Computed values

| compound | system | functional | ionisation energy [eV] |
|---|---|---|---|
| Hf3S4Se2 | freestanding sheet, isotropic in-plane strain of +0.75% | PBEsol | 6.02 |
| HfS2 | freestanding sheet, using the PtS2 cell parameters | HSE06@PBE | 6.78 |